{"formula": "fluorinated monoclinic HfO2(-111), with 18.3 F per nm²", "case": "C atom (bonded to 3 H and S) of intact adsorbed MeSH, coverage 0.76 per nm²", "xc": "r²SCAN ΔSCF on r²SCAN+rVV10 geometries", "remark": "its lab check passed, but had no case like this; the surface is metastable, as it has a lower form; a bond of the surface opens", "C 1s BE (vs. E_vac of the adsorbate-free surface, one-point calibration to experiment) [eV]": 291.54}
{"formula": "hydroxylated α-cristobalite SiO2(101) (single silanols, 4.9 OH/nm²)", "case": "C atom (in C6H20N4Ta; bonded to 3 H and N; one of 6 alike) of the adsorbed product of the step O-Ta(NMe2)4* + NH3 → O-Ta(NH2)(NMe2)3* + HNMe2 (earlier: Ta(NMe2)5 binds at O-H and loses NMe2 as HNMe2), coverage 0.61 per nm²", "xc": "PBEsol ΔSCF on r²SCAN+rVV10 geometries", "remark": "its lab check passed, but had no case like this; the product may have lower forms", "C 1s BE (vs. E_vac of the adsorbate-free surface, one-point calibration to experiment) [eV]": 291.37}